At the HSE06 level, monoclinic Ag2InAlSe2S2 (C2, monoclinic) shows a calculated band gap of 2.0 eV.
At the HSE06 level, monoclinic InGa7N8 (Cm, monoclinic) shows a calculated band gap of 2.7 eV.
In experiments on MgSiO3 (enstatite, Pbca), the band gap is 8.8 eV (300 K, normal-incidence specular reflectance). At the DD-RSH-CAM level, high-temperature clinoenstatite (magnesium metasilicate) (C2/c, monoclinic) shows a calculated band gap of 9.1 eV.
At the HSE06 level, orthorhombic SrMg2O3 (Immm, orthorhombic) shows a calculated band gap of 5.0 eV.
At the an optimally tuned hybrid with spin-orbit coupling level, orthorhombic CaCu2O2 (Pnma, orthorhombic) shows a calculated band gap of 3.3 eV.
According to DD-r2SCANH with spin-orbit coupling, orthorhombic molybdenum hexafluoride (Pnma, orthorhombic) has a calculated band gap of 8.6 eV.
According to HSE06, monoclinic Sr3Ga2P4 (C2/c, monoclinic) has a calculated band gap of 1.8 eV.
According to r²SCAN, orthorhombic CaPtGe2 (Immm, orthorhombic) has a calculated band gap of 0.0 eV.
According to r2SCAN0, orthorhombic Ca2HfO4 (Pbam, orthorhombic) has a calculated band gap of 6.6 eV.
According to HSE06, monoclinic Er4CdS7 (Cm, monoclinic) (remark: 4f levels left out) has a calculated band gap of 1.9 eV.
At the HSE06 level, monoclinic K2Ca2Si2O7 (C2/m, monoclinic) shows a calculated band gap of 5.2 eV.
According to r2SCANh, trigonal Ga2Al4O9 (P-3c1, trigonal) has a calculated band gap of 6.6 eV.
At the an optimally tuned hybrid with spin-orbit coupling level, Ca(SH)Br (P63mc) shows a calculated band gap of 7.0 eV.
At the r²SCAN level, orthorhombic Sc4PtGe3 (Pmm2, orthorhombic) shows a calculated band gap of 0.0 eV.
At the r2SCANh level, orthorhombic lithium cyanide (Pnma, orthorhombic) shows a calculated band gap of 7.0 eV.
Experiment gives In4SnS8 (cubic, Fd-3m) an optical gap of 2.08 eV (powder, 298 K, diffuse reflectance Tauc plot). According to HSE06, rhombohedral stannum indium sulfide (R3m, rhombohedral) has a calculated band gap of 1.3 eV.